HSE06+D3(BJ) gives PtS2 in P63mc a calculated smallest direct gap of 1.900 eV and a median energy of the optical transitions of 3.875 eV.